{"formula": "tellurium(IV) fluoride", "sg": "I41/amd", "xc": "r2SCAN+rVV10", "magnetic moment [μ_B/atom]": 0.00}
{"formula": "Na2Li2SrP2", "sg": "R-3m", "xc": "LAK", "average volume per atom [Å³ per atom]": 20.7}